| Compound | Case | Functional | Restoring force on the fluorine atom at t = 6.6 fs [eV/Å] | Restoring force on the fluorine atom at t = 14.26 fs [eV/Å] | Restoring force on the fluorine atom at t = 23.14 fs [eV/Å] | Restoring force on the fluorine atom at t = 33.64 fs [eV/Å] | Restoring force on the fluorine atom at t = 47.14 fs [eV/Å] | Restoring force on the fluorine atom at t = 62.14 fs [eV/Å] |
|---|---|---|---|---|---|---|---|---|
| Si(110) with singly terminated top-layer atoms (2.4 per nm² carrying F instead of H, any others keeping H) | recoil ejection of F from the surface, outermost F atom with 1 F-Si bond to the surface, 7.028 eV recoil along the outward surface normal, 1.25 nm² cell, 0 K, single trajectory | r2SCAN molecular dynamics | 3.57 | 2.99 | 2.33 | 1.39 | 0.76 | 0.39 |